Task: estimate the BLYP result for the (001) surface of CaNi4Ge6 in I-42m (13.1 Å film) (remark: doubtful: it includes the strain energy of another functional's geometry).
Answer: surface energy 0.04 J/m2

Q: What does r²SCAN give for Al2 Cu3 Hf2 Ni1(11-20) surface in P3m1, no. 156 (8.3 Å film)?
A: The surface energy is 2.13 J/m2.

Q: What does GGA-PBEsol give for Nb1 Si1 Y1(1 0 0) surface in P4/nmm, no. 129 (9.9 Å film)?
A: The surface energy is 1.98 J/m2.

Task: estimate the GGA-PBEsol result for Pt1 Rh2(1 0 0) surface in Pnma, no. 62 (10.8 Å film).
Answer: surface energy 2.67 J/m2